Calculated properties

[r²SCAN on HSE06 geometries] 4H-silicon carbide, Si–Si complex (Si_C–Si_C), 4H polytype, charge +1, spin 1/2, on the hexagonal site of C and the hexagonal site of C, about Cs symmetry, nucleus: Si with 2 C at 1.81 Å and 2 Si at 2.17 Å, 2.17 Å from the atom with the most spin: Voronoi spin population of the atom = 0.135 electrons
[r²SCAN on HSE06 geometries] gallium arsenide, Ga–Ga complex (Ga_As–Ga_As), charge -1, spin 1/2, about C1 symmetry, nucleus: Ga with 4 Ga at 2.39 to 2.55 Å, part of the defect and with the most spin (remark: sensitive to the k-mesh): Voronoi spin population of the atom = 0.204 electrons
[DD-PBE0 on HSE06 geometries] polar orthorhombic hafnium oxide (Pca2₁, no. 29), O–Si complex (Oᵢ–Si_Hf), charge -1, spin 1/2, about C1 symmetry, nucleus: Si with 6 O at 1.75 to 2.00 Å, part of the defect, 1.76 Å from the atom with the most spin (remark: this charge is never the stable one; the electron may be partly the host's own): Voronoi spin population of the atom = -0.002 electrons
[HSE06] zinc-blende GaP (F-43m), Mn on Ga's site, charge 0, spin 2, about C3v symmetry, nucleus: Ga with 4 P at 2.36 to 2.37 Å, 3.82 Å from the atom with the most spin, mean of 3 alike: Voronoi spin population of the atom = 0.001 electrons, s contribution to the site's PAW-sphere spin magnetisation = 0.004 electrons, l = 1 component of the spin population in the atom's PAW sphere = -0.004 electrons, integrated d spin density inside the atomic PAW sphere = -0.002 electrons
[DD-PBE0 on HSE06 geometries] aluminum nitride, Zr–Ti complex (Zr_Al–Ti_Al), charge +1, spin 1/2, about Cs symmetry, nucleus: Zr with 5 N at 2.03 to 2.87 Å, part of the defect, 3.12 Å from the atom with the most spin: Voronoi spin population of the atom = 0.045 electrons
[r²SCAN on HSE06 geometries] silicon, Li–Au complex (Liᵢ–Au_Si), charge 0, spin 1, about C3v symmetry, nucleus: Si with 3 Si at 2.33 Å and 1 Au at 2.36 Å, 2.36 Å from the atom with the most spin (remark: the ground state is unsure): Voronoi spin population of the atom = 0.013 electrons
[PBEsol on HSE06 geometries] HZO (Pc, no. 7), Y–W complex (Y_Zr–W_Hf), polar orthorhombic phase, Hf and Zr in alternate (001) planes, charge -1, spin 1, about C1 symmetry, nucleus: Y with 8 O at 2.18 to 3.06 Å, part of the defect, 3.74 Å from the atom with the most spin: Voronoi spin population of the atom = 0.006 electrons
[HSE06] rutile tin dioxide (P4₂/mnm, no. 136), Zn–Zn complex (Zn_Sn–Zn_Sn), charge -3, spin 1/2, about Cs symmetry, nucleus: Sn with 6 O at 2.00 to 2.10 Å, 2.1 Å from the atom with the most spin: Voronoi spin population of the atom = -0.007 electrons, s contribution to the site's PAW-sphere spin magnetisation = -0.005 electrons, l = 1 component of the spin population in the atom's PAW sphere = -0.008 electrons, integrated d spin density inside the atomic PAW sphere = -0.001 electrons, f-orbital spin population in the atom's PAW sphere = 0.002 electrons